DFT results

According to r2SCAN, the (110) Heusler LiNi<sub>2</sub>Ge surface has a work function of 4.07 eV.
At the r2SCAN level, SnGe<sub>2</sub> [Imma] shows a bulk modulus of 58 GPa.